Computed values

When a surface Hf atom (bonded to 6 O, and to P of the adsorbate; 1.1 Å below the adsorbate-free surface's top heavy atom) beside intact adsorbed PH3 on hydroxylated m-HfO₂(001) slab with 7.6 bridge-bonded OH per nm² of surface (coverage 0.95 per nm²) is calculated with PBEsol ΔSCF on r2SCAN+rVV10 geometries (remark: its lab check passed, but had no case like this; its calibration, in a metal, may not carry over; less sure for a transition metal in a compound), the Hf 4f7/2 binding energy (referenced to the vacuum level of the adsorbate-free surface, calibrated to one measured line) is 20.99 eV.